Simulation summary

According to r2SCAN-L, the sodium thallium selenide NaTlSe2 (R3m, #160) has an atomic volume of 26.0 Å3/atom.
At the HSE06 level, AsC2SnZr4 (P-6m2, #187) shows an atomic volume of 17.1 Å3/atom.